optB86b-vdW predicts that a parallel bilayer of PtSe2 on ZrS2 in AbC BcA stacking (sites lettered from the bottom, anions in capitals, strained to a common lattice) (remark: not checked against measurements; sensitive to the choice of valence shells) has an E − E(AbC AbC) of 24.43 meV per unit cell and an interlayer separation measured between the facing planes of atoms of 3.048 Å.
HSE06 on r²SCAN geometries gives an O atom (neighbours Ga at 1.85 Å (which has 4 O), Ga at 1.90 Å (3 O), Zn at 2.27 Å (5 O), In at 2.36 Å (5 O); 2.69 Å from the defect) at an O vacancy (charge +1; the missing O was bonded to 2 In and 1 Ga; nearest metals Ga at 1.9 Å, In at 2.1 Å, In at 3.0 Å, Ga at 3.7 Å and Ga at 3.7 Å) in amorphous InGaZnO4 (remark: not checked against measurements; a learned potential made the glass; it may ionize in a larger cell; this form is never the stable one in HSE06) an oxygen-17 isotropic hyperfine coupling (HFC) of -140 MHz, a principal ¹⁷O hyperfine coupling constant of smallest magnitude of -126 MHz, a principal value of A(¹⁷O) with the second-largest magnitude of -126 MHz and an oxygen-17 principal hyperfine parameter A of largest magnitude of -168 MHz.
HSE06 ΔSCF on r²SCAN geometries predicts that the Ge<sub>Zr</sub>-V<sub>O</sub> associate in monoclinic zirconia [P2<sub>1</sub>/c] (charge -2, on the O site with 3 Zr at 2.05 to 2.16 Å, atom: Ge with 2 O at 1.96 to 1.98 Å, part of the defect) (remark: such values missed their lab check) has a Ge 2p binding energy minus that of germanium substituting for zirconium in charge state 0 of -3.33 eV.
r²SCAN+rVV10 gives non-polar orthorhombic (Pbcn) HfO2 with Al on 6.25% of the cation sites, compensating vacancies on 1.56% of the O sites and uncompensated vacancies on 1.56% of the O sites (zero external stress, random alloy modelled by one Hf<sub>30</sub>Al<sub>2</sub>O<sub>62</sub> SQS) (remark: not checked against measurements) a total energy relative to the ferroelectric orthorhombic phase (Pca21) of 75.4 meV per formula unit.
LAK on r²SCAN geometries predicts that a Zn atom (bonded to 4 O; to 5 O without the defect; 2.28 Å from the defect) at an O vacancy (charge +2; the missing O was bonded to 2 In and 2 Zn; nearest metals In at 2.0 Å, Zn at 2.3 Å, Zn at 2.3 Å, In at 3.0 Å and Zn at 3.4 Å) in amorphous 3:1:1 indium-gallium-zinc oxide (remark: such values missed their lab check; a learned potential made the glass; includes a lasting rearrangement of the glass) has a QCC C_Q for Zn-67 of 21.6 MHz.
DFT (PBEsol) predicts that wurtzite GaN with Sc on 16.7% of the cation sites (stress-free, one quasi-random Ga40Sc8N48 cell, single domain) (remark: the same calculation in r2SCAN+rVV10 missed its lab check) has a piezoelectric coefficient d<sub>33</sub> of 5.9 pm/V, a piezoelectric coefficient d<sub>31</sub> of -2.6 pm/V, a piezoelectric coefficient d<sub>15</sub> of -3.5 pm/V and a d<sub>33</sub>,f of a substrate-clamped film along the c axis of 3.95 pm/V.
r²SCAN ΔSCF on r²SCAN+rVV10 geometries predicts that a surface Ru atom (bonded to 6 Al and 4 Ru, and to S of the adsorbate; 0.1 Å above the adsorbate-free surface's top heavy atom; one of 2 alike) beside intact adsorbed BuSH on bare RuAl(110) (coverage 1.00 per nm²) (remark: its lab check passed, but had no case like this; at best metastable, as a reacted form is lower) has a Ru 3d5/2 BE shift from the substrate signal of 0.23 eV, a Ru 3d5/2 CLS in the initial-state approximation, relative to the substrate peak of 0.30 eV and a final-state component of the Ru 3d5/2 CLS (referenced to the substrate line) of -0.07 eV.
DD-r²SCAN predicts that the point defect Rh<sub>Si</sub> in zinc blende Si<sub>0.5</sub>Ge<sub>0.5</sub> (ordered-alloy cell, N↑ − N↓ equivalent to 1 μB with defect charge 0 and 0 μB with defect charge -1) (remark: the same atoms are lower as another defect; such values missed their lab check) has an emission linewidth at 0 K for electron capture by the 0 charge state of 0.10 eV and a PL FWHM (0 K, hole capture, initial charge -1) of 0.11 eV.
PBEsol on r²SCAN+rVV10 geometries gives rutile TiO2 with 3 Ge for Ti in 8 formula units (one quasi-random cell, stress-free, space group C2/m, the ideal rutile cell's axes a ≤ b) (remark: this method missed its lab check) an electronic contribution to the permittivity along a of 6.06, a b-axis optical permittivity of 6.06 and an ε<sub>∞</sub> along c of 7.07.
transition-state theory on r²SCAN+rVV10 gives MoCl5 adsorbed on a full inhibitor layer of (dimethylamino)trimethylsilane (bound by SiMe3(NMe2) + H* → SiC3H9* + C2H7N; 2.8 per nm²), less one molecule per cell, on Cu<sub>2</sub>O(100) with a bridging OH density of 5.6 nm⁻², as a model of the native oxide on Cu (lateral cell area 1.43 nm², under 10 Pa of gas) (remark: not checked against measurements; with estimated vibrations) a log10 of the equilibrium site occupancy (fraction of sites) by the intact molecule at 400 °C, neglecting reactions of 0.0.
RPBE on rescaled r²SCAN geometries gives a free-standing (110) slab, 2.9 nm thick, of molybdenum (Mo) [Im-3m] (13 atomic planes, ordered array of 7.1 H adatoms per nm² on the upper surface, at 300 K, current flow in the [001] direction) (remark: not checked against measurements) a ballistic conductance per unit width at E − E<sub>F</sub> = -0.2 eV of 39.7 G₀/nm, a ballistic conductance per unit width at E − E<sub>F</sub> = -0.1 eV of 41.0 G₀/nm, a ballistic conductance per unit width at E − E<sub>F</sub> = +0.1 eV of 43.0 G₀/nm and a ballistic conductance per unit width at E − E<sub>F</sub> = +0.2 eV of 46.3 G₀/nm.
HSE06 (partly with r²SCAN force constants) + T-matrix and Boltzmann transport predicts that the point defect Ta<sub>C</sub> in zinc blende silicon carbide (1×10²⁰ cm⁻³ defects in the +3 charge state, Ta displaced on relaxation into an interstitial–vacancy-like pair, without phonon–carrier scattering) (remark: the same calculation in r2SCAN missed its lab check on dopants that give free carriers; the defect's scattering is probably a little low; may not be converged in the phonon mesh) has a lattice thermal conductivity κ<sub>L</sub> at room temperature for a boundary mean free path of 20 nm of 23.3 W/(m K), a lattice thermal conductivity κ<sub>L</sub> at room temperature for a boundary mean free path of 100 nm of 39.8 W/(m K) and a lattice thermal conductivity κ<sub>L</sub> at room temperature for a boundary mean free path of 1000 nm of 54.0 W/(m K).